Computed values

* SiH₃Cl adsorbate on a C54-type TiSi₂(111) slab with Si termination and 4.4 preadsorbed CH₃CH(CH₃)O per nm², periodic surface cell of 1.36 square nanometres: optB88-vdW//rev-vdW-DF2 (remark: the same calculation in rev-vdW-DF2 missed its lab check on clean surfaces; the surface itself rearranges; the layer rearranges into a lower form than its reference; an adsorbed state may be short-lived; a pose with a barely broken bond is lower; the search may have missed a lower arrangement of the layer) adsorption energy relative to that on the clean surface (positive = destabilized) 0.03 eV
* HCOO adsorbed on Ir(211) precovered with 1.6 (EtCp) per nm², 1.82 nm² cell: rev-vdW-DF2 (remark: this method missed its lab check on clean surfaces; the clean surface's cell may differ in width) adsorption energy relative to that on the clean surface (positive = destabilized) 0.02 eV
* AlI₃ adsorbed on the Cp-precovered, Al/Ni-terminated NiAl(110) surface (3.7 Cp/nm²), periodic surface cell of 1.64 square nanometres: RPBE//rev-vdW-DF2 (remark: the same calculation in rev-vdW-DF2 missed its lab check on clean surfaces; an adsorbed state may be short-lived; it may split as it lands; the clean surface's cell may differ in width; it binds differently on the clean surface) adsorption energy relative to that on the clean surface (positive = destabilized) 0.50 eV
* N₂H₄* on Rh(211) at an EtCp precoverage of 1.7 nm⁻², periodic surface cell of 1.78 square nanometres: r²SCAN+rVV10//rev-vdW-DF2 (remark: the same calculation in rev-vdW-DF2 missed its lab check on clean surfaces; the slab's lower magnetic state isn't used; the clean surface's cell may differ in width) adsorption energy relative to that on the clean surface (positive = destabilized) 0.34 eV
* NO on the Ru(0001) surface at a 2,4-dimethylpentadienyl precoverage of 1.3 nm⁻², 1.59 nm² cell, dmpd: 2,4-dimethylpentadienyl: optB88-vdW//rev-vdW-DF2 (remark: the same calculation in rev-vdW-DF2 missed its lab check on clean surfaces; the clean surface's cell may differ in width) adsorption energy relative to that on the clean surface (positive = destabilized) -0.20 eV
* NbI5 adsorbed on Si-terminated NbSi2(10-12) precovered with 6.5 CH3 per nm², 1.53 nm² cell: optB88-vdW//rev-vdW-DF2 (remark: the same calculation in rev-vdW-DF2 missed its lab check on clean surfaces; the surface itself rearranges; includes a transfer of charge that depends on the cell, and is probably overstated; an adsorbed state may be short-lived; it may split as it lands; may include a further rebuilding of the surface; it binds differently on the clean surface) adsorption energy relative to that on the clean surface (positive = destabilized) 1.91 eV
* adsorbed AlCl₃ on CoAl(110) (mixed Al/Co termination, PF₃ precoverage 3.3 nm⁻²), periodic surface cell of 0.91 square nanometres: r²SCAN+rVV10//rev-vdW-DF2 (remark: the same calculation in rev-vdW-DF2 missed its lab check on clean surfaces; an adsorbed state may be short-lived; it may split as it lands; the slab's lower magnetic state isn't used) adsorption energy relative to that on the clean surface (positive = destabilized) -0.23 eV
* atomic O adsorbed on Mo(321) precovered with 1.2 PhEt per nm², 1.67 nm² cell, PhEt: ethylbenzene: RPBE//rev-vdW-DF2 (remark: the same calculation in rev-vdW-DF2 missed its lab check on clean surfaces; the clean surface's cell may differ in width) adsorption energy relative to that on the clean surface (positive = destabilized) -0.21 eV
* MoBr₄ adsorbed on the Si-terminated (110) face of Mo₃Si after preadsorption of 3.7 N(CH₃)₂ species per nm², periodic surface cell of 1.35 square nanometres: optB88-vdW//rev-vdW-DF2 (remark: the same calculation in rev-vdW-DF2 missed its lab check on clean surfaces; the layer rearranges into a higher form than its reference, and a lower one may exist; it may split as it lands; the search may have missed a lower arrangement of the layer) adsorption energy relative to that on the clean surface (positive = destabilized) 1.38 eV
* PF₃(ads) on (Al,Rh)-terminated RhAl(110) with P preadsorbed at 7.9 nm⁻², periodic surface cell of 1.01 square nanometres: RPBE//rev-vdW-DF2 (remark: the same calculation in rev-vdW-DF2 missed its lab check on clean surfaces; the layer has a lower arrangement that the search missed; the search may have missed a lower arrangement of the layer; it binds differently on the clean surface) adsorption energy relative to that on the clean surface (positive = destabilized) 1.35 eV
* SiH₃Cl on Si-terminated TaSi₂(10-12) with 15.7 F atoms per nm² preadsorbed, periodic surface cell of 1.53 square nanometres: optB88-vdW//rev-vdW-DF2 (remark: the same calculation in rev-vdW-DF2 missed its lab check on clean surfaces; the surface itself rearranges; the layer rearranges into a lower form than its reference; an adsorbed state may be short-lived; it may split as it lands; the layer has a lower arrangement that the search missed; the search may have missed a lower arrangement of the layer; may include a further rebuilding of the surface; it binds differently on the clean surface) adsorption energy relative to that on the clean surface (positive = destabilized) 0.30 eV
* Al(CH₃)₂Cl adsorbed on the Al-terminated (100) face of RuAl after preadsorption of 11.2 CO species per nm², periodic surface cell of 1.07 square nanometres: optB88-vdW//rev-vdW-DF2 (remark: the same calculation in rev-vdW-DF2 missed its lab check on clean surfaces; it binds differently on the clean surface) adsorption energy relative to that on the clean surface (positive = destabilized) 1.33 eV
* Al(C2H5)3 adsorbed on Al-terminated Al3Ta(110) precovered with 17.2 Al per nm², 1.4 nm² cell: optB88-vdW//rev-vdW-DF2 (remark: the same calculation in rev-vdW-DF2 missed its lab check on clean surfaces; an adsorbed state may be short-lived; it may split as it lands) adsorption energy relative to that on the clean surface (positive = destabilized) 0.32 eV
* TiI4 adsorbed on Al-terminated γ-TiAl(110) precovered with 17.5 Al per nm², periodic surface cell of 1.37 square nanometres: optB88-vdW//rev-vdW-DF2 (remark: the same calculation in rev-vdW-DF2 missed its lab check on clean surfaces; an adsorbed state may be short-lived; it may split as it lands; it binds differently on the clean surface) adsorption energy relative to that on the clean surface (positive = destabilized) -0.91 eV
* SiH₂Cl₂ on Si-terminated tetragonal WSi₂(112) with 18.5 preadsorbed W atoms per nm², periodic surface cell of 1.24 square nanometres: optB88-vdW//rev-vdW-DF2 (remark: the same calculation in rev-vdW-DF2 missed its lab check on clean surfaces; the surface itself rearranges; an adsorbed state may be short-lived; it may split as it lands; the layer is metastable; it binds differently on the clean surface) adsorption energy relative to that on the clean surface (positive = destabilized) -3.31 eV
* SiH3CH3 adsorbed on Si-terminated tetragonal MoSi2(112) precovered with 3.6 (Cp) per nm², periodic surface cell of 1.65 square nanometres: rev-vdW-DF2 (remark: this method missed its lab check on clean surfaces; the search may have missed a lower arrangement of the layer; the clean surface's cell may differ in width) adsorption energy relative to that on the clean surface (positive = destabilized) 0.01 eV